DFT results

Sc₂AuGa [P4/mmm, No. 123] | DFT (r2SCAN) | states at Fermi level with spin-orbit coupling: 0.51 per eV per atom
Hf₂V₃Ga₄ [P2₁/c, No. 14] | DFT (r2SCAN) | states at Fermi level with spin-orbit coupling: 0.31 per eV per atom
Sr₃AuAl₃Ge₂ [P6̄2m, No. 189] | DFT (r2SCAN) | states at Fermi level with spin-orbit coupling: 0.17 per eV per atom
Ta₅S₈ [P6₃/mmc, No. 194] | DFT (r2SCAN) | states at Fermi level with spin-orbit coupling: 0.32 per eV per atom | cohesive energy with spin-orbit coupling: 5.93 eV/atom
Mg₄Ir₂GaSi [P6̄m2, No. 187] | DFT (r2SCAN) | states at Fermi level with spin-orbit coupling: 0.46 per eV per atom
Pd₂Pt₃Ag [P4/mmm, No. 123] | DFT (r2SCAN) | states at Fermi level with spin-orbit coupling: 1.39 per eV per atom
ScSbTe [I4/mmm, No. 139] | r2SCAN+rVV10 | states at Fermi level with spin-orbit coupling: 0.10 per eV per atom
LaThVN₄ [Cmcm, No. 63] | DFT (r2SCAN) | states at Fermi level with spin-orbit coupling: 0.08 per eV per atom
WRu₂Zn [P4/mmm, No. 123] | DFT (r2SCAN) | states at Fermi level with spin-orbit coupling: 0.49 per eV per atom | cohesive energy with spin-orbit coupling: 5.43 eV/atom
Zr2AuO [Cmcm] | DFT (r2SCAN) | states at Fermi level with spin-orbit coupling: 0.53 per eV per atom
Ni₂RuIr [Cm, No. 8] | DFT (r2SCAN) | states at Fermi level with spin-orbit coupling: 0.96 per eV per atom | cohesive energy with spin-orbit coupling: 5.37 eV/atom
YSc₂Sb [Cmcm, No. 63] | r2SCAN+rVV10 | states at Fermi level with spin-orbit coupling: 0.57 per eV per atom
Pd₆Ga₂Sb [P6̄2m, No. 189] | DFT (r2SCAN) | states at Fermi level with spin-orbit coupling: 0.35 per eV per atom
SrAcON [P4/mmm, No. 123] | DFT (r2SCAN) | states at Fermi level with spin-orbit coupling: 0.009 per eV per atom
K₃BiOs₂O₉ [P3̄m1, No. 164] | DFT (r2SCAN) | states at Fermi level with spin-orbit coupling: 0.28 per eV per atom
Y₂CuAu₃Ge₄ [P4̄m2, No. 115] | DFT (r2SCAN) | states at Fermi level with spin-orbit coupling: 0.32 per eV per atom